First-principles data

OFR2 gives substitutional niobium on the zirconium site (NbZr) in CuNiZrSi₂ in I4̄m2, no. 119 (1/5 substitution) (remark: doubtful: it includes the strain energy of another functional's geometry) a ΔE_sub of 1.40 eV.
PET-OMat-S (machine-learned potential) gives the (10-10) surface of NbV5 in P-3m1 (3.7 Å film) a specific surface energy of 2.44 J m⁻².
DFT-r2SCAN predicts that a 2D sheet of MoZrTe₄ in Cm, no. 8 (layer count 2) has a calculated E_gap of 0.00 eV.
DFT-HSE06 predicts that substitutional bismuth on the tin site (BiSn) (12-fold site) in Sn₂Pt₅ in P4/mmm, no. 123 (dopant: Bi, 12.5%) has an average DOS within approximately ±0.4 eV of the Fermi level of 0.188 states/eV per atom.
HISS predicts that a (0001) slab of NiBa₂F₆ (roughly 9 angstroms thick, using the ordered phase's crystallographic axes, outermost barium atoms replaced by lead) has a maximum spin magnetic moment on a single atom of 1.785 Bohr magnetons.
DFT-HSE06 gives Ir substituting for Ru in NaBa3Ru2O9 in P63/mmc (1 in 4) (remark: not the ground state; doubtful: it includes the strain energy of another functional's geometry) a ΔE_sub of 0.72 eV.
DFT (LDA) gives Pd₇V₅ in C2/m, no. 12 an average DOS within approximately ±0.4 eV of the Fermi level of 1.017 states/eV per atom.
DD-RSH-CAM predicts that K3ScH5F in P1 has a calculated E_gap of 6.55 eV.
DFT-HSE06 predicts that ZnLi₄N₂ (112̄0) in R3̄m, no. 166 (3.6 Å thick layer) has an average nearest-neighbour interatomic distance of 1.905 angstrom, a slab thickness between the outermost nuclei of 1.907 angstrom and a closest atom–atom distance of 1.834 angstrom.
DFT-HSE06 predicts that MoVC in P3m1, no. 156 has a calculated E_gap of 0.00 eV. In the lab, MoVC (hexagonal) shows a band gap of 0 eV (a metal, no gap).
DFT-r2SCAN gives CuAu₃ (100) in I4/mmm, no. 139 (9.9 Å thick layer) an average DOS within approximately ±0.2 eV of the Fermi level of 0.255 states/eV per atom.
BEEF-vdW gives TaTi₂ZrN₄ in P2/m, no. 10 an average DOS within approximately ±0.4 eV of the Fermi level of 0.424 states/eV per atom.
DFT-HSE06 gives the (010) surface of Sc5HfZn6 in Cmmm (20.9 Å film) an average DOS within approximately ±0.2 eV of the Fermi level of 0.694 states/eV per atom.
BEEF-vdW gives substitutional platinum on the cobalt site (PtCo) (site 1 of 8) in Ni₃Co₈Rh₅ in P3m1, no. 156 (dopant: Pt, 12.5%) an average DOS within approximately ±0.4 eV of the Fermi level of 1.167 states/eV per atom, an electron spin polarization in an energy window around EF of -32.60 %, a net spin magnetic moment per cell of 16.31 Bohr magnetons and a maximum spin magnetic moment on a single atom of 1.845 Bohr magnetons.
DFT-r2SCAN predicts that Ga₂ScLa in Fm3̄m, no. 225 has an average DOS within approximately ±0.4 eV of the Fermi level of 0.508 states/eV per atom.
DFT-r2SCAN gives the (110) surface of Ge3C2 in Imm2 (8.1 Å film) an E_vac − E_VBM of 4.79 eV.
DFT-r2SCAN gives neutral hydrogen at an interstitial site (Hᵢ) in Rh (cell size N_atoms = 27) a largest displacement of a host atom of 0.038 angstrom.
HISS+SOC predicts that the (110) surface of Ga3PAs2 in C2221 (10.6 Å film) has a calculated minimum direct band gap of 1.844 eV.
DFT-PBEsol gives Al₃Ir in Pnma, no. 62 a lattice parameter along the a axis of 7.085 angstrom, a cell length b of 7.634 angstrom and a length of lattice vector c of 4.677 angstrom.
TM gives NiRhMg₄ (110) in P4/mmm, no. 123 (8.8 Å thick layer) (remark: doubtful) an average DOS within approximately ±0.2 eV of the Fermi level of 0.499 states/eV per atom.
MACE-MPA-0 (machine-learned potential) gives a neutral vacancy on the nitrogen sublattice (VN) (next to 3 Nb and 3 Ta) in NbTa₂N₃ in P6₃/mmc, no. 194 (48-atom supercell, referenced to the pure elements) a ΔEf of 2.47 eV.
BEEF-vdW predicts that HfTiNbTe6 in Cm has an average DOS within approximately ±0.4 eV of the Fermi level of 0.565 states/eV per atom and an enthalpy of mixing ΔH_mix from the C2/m end members Hf₂NbTe₆ and Ti₂NbTe₆ of 2.886 meV atom⁻¹.
DFT-PBEsol gives a neutral W vacancy (site 1 of 3) in W4Mo2C3 in Cm (27-atom cell) an average DOS within approximately ±0.4 eV of the Fermi level of 0.504 states/eV per atom.
PBEsol+SOC gives a (111) slab of MoO₂ (thickness ≈ 8 Å, S substituted for the outermost O) a magnetic moment per atom of 0.20 Bohr magnetons per atom.
MVS predicts that L12 Pd₃Mn in Pm3̄m, no. 221 has a magnetic moment per atom of 1.24 Bohr magnetons per atom.
DFT (LDA) predicts that AuNb₅ (100) in Cmmm, no. 65 (9.2 Å thick layer) has a vacuum work function of 4.74 eV.
DFT-r2SCAN predicts that the (010) surface of Mg2Cd3Se2Te3 in Cm (8.9 Å film) has an E_vac − E_VBM of 5.90 eV.
r2SCAN+rVV10 predicts that a neutral O vacancy (3-fold site) in La2ScPdO6 in C2/m (30-atom cell, from the pure elements) has a ΔEf of 2.71 eV.
DFT-r2SCAN gives SnSrO₃ in Cmcm, no. 63 a lattice parameter along the a axis of 3.187 angstrom, a cell length b of 10.78 angstrom and a length of lattice vector c of 7.706 angstrom.
DFT-PBEsol predicts that Mo₃Ti (110) in Fm3̄m, no. 225 (4.4 Å thick layer) (remark: doubtful) has an average DOS within approximately ±0.2 eV of the Fermi level of 1.085 states/eV per atom.
v2-sregTM gives Al₃CuCoPdHf₃ in P6̄, no. 174 (remark: doubtful: the average over energy may be far from the value at the Fermi level itself, and can even change the other way) an average DOS within approximately ±0.4 eV of the Fermi level of 0.427 states/eV per atom.
DFT-HSE06 gives NbW3Se4Te4 in P3m1 (remark: doubtful) an average DOS within approximately ±0.4 eV of the Fermi level of 0.201 states/eV per atom.